First-principles data

At the PET-OMat-S (machine-learned potential) level, Hf8NiCo3 (P4/mmm) shows a Hill shear modulus of 45.71 GPa, an aggregate Young's modulus Y (VRH) of 122.4 GPa, an elastic stiffness c11 of 214.7 GPa, an elastic stiffness c12 of 84.25 GPa, an elastic stiffness c13 of 99.70 GPa and an elastic stiffness c33 of 151.4 GPa.